Computed values

r²SCAN predicts that the Σ5 (210)[001] symmetric tilt GB in CsCl-type NiAl with Mn on Ni sites (number of solute atoms per unit GB area = 1.36 nm⁻²) has a minimum Mn-Ni distance of 2.42 Å, a minimum Mn-Al distance of 2.53 Å, an increase in normal expansion over the pure, solute-free grain boundary of 0.06 Å and a μ(Mn solute) of 3.47 Bohr magnetons.